First-principles data

r2SCAN predicts that the In₅Bi(10-10) surface (R32, No. 155) (9.9 Å film) (remark: doubtful: the cells may differ in a second way, such as a distortion that only some of them made, so their differences needn't come from the stated change) has a surface energy per unit area of 0.26 J/m^2.
HSE06 predicts that the neutral O vacancy (next to 2 Cd and 4 Mg) in MgCdZnO₃ (P2/m, No. 10) (24-atom cell, from the pure elements) (remark: doubtful: it includes the strain energy of another functional's geometry) has a formation energy E_f of 4.19 eV.
r2SCAN predicts that CaIrAl₄Si₂ (P4/mmm, No. 123) has a unit-cell edge length a of 4.141 Å and a c-axis length of 8.380 Å.
r2SCAN gives the (110) surface of Mn2AlSi (P4/mmm) (4.1 Å film) a surface energy per unit area of 1.08 J/m^2.
HSE06 predicts that Cd substituting for Y in Y2C3N6 (C2/m) (1 in 8) has a calculated largest energy gap near the Fermi level of 2.895 eV, a calculated E_gap (HOMO-LUMO) of 0.641 eV, a total magnetic moment per cell of 1 Bohr magnetons and a maximum site-projected spin moment of 0.219 Bohr magnetons.
r2SCAN gives a S-on-C substitution in hexagonal WC (P-6m2, No. 187) (1 in 18) a mean density of states in a window of roughly ±0.4 eV centred on EF of 0.111 states/eV per atom.
BEEF-vdW gives the (100) surface of ScAgTe2 (P-421m) (13.4 Å film) a calculated Eg^dir of 0.580 eV.
r²SCAN-L gives the neutral Nb vacancy in Ba₂AlNbO₆ (P4/mmm, No. 123) (40-atom cell, from the pure elements) (remark: doubtful: it includes the strain energy of another functional's geometry) a formation energy E_f of 13.92 eV.
HSE06 predicts that a neutral Sc-on-Pt antisite in ScPt₂Zn (P6₃/mmc, No. 194) (32-atom cell, from the pure elements) (remark: doubtful: it includes the strain energy of another functional's geometry) has a formation energy E_f of 0.99 eV.
HSEsol predicts that a Zr-on-Ca substitution in CaRuNiSi₂ (I-4m2, No. 119) (1 in 5) has a mean density of states in a window of roughly ±0.4 eV centred on EF of 0.290 states/eV per atom.
HSE06 gives the PtCu₂Al(010) surface (C2/m, No. 12) (8.3 Å film) an electron work function of 4.36 eV.
MS1 predicts that the CaAuInGa(110) surface (Cmc2₁, No. 36) (8.3 Å film) (remark: doubtful) has a mean density of states in a window of roughly ±0.2 eV centred on EF of 0.416 states/eV per atom.